Computed values

VS3 (No. 2) by rVV10 -> longest V–neighbour distance in the first coordination sphere 2.628 Å
C5FeO5 (No. 15), -1% (001) biaxial strain by HISS -> electron effective mass m* 3.38 mₑ
C8H18N2Se4 (No. 12), same cell size and shape as C8H18N2S4 by HSE12s -> computed band gap Eg 2.17 eV
VFeNi2 (No. 123), +1% (001) biaxial strain by PET-OMat-S (machine-learned potential) -> V/N 11.4 Å³/atom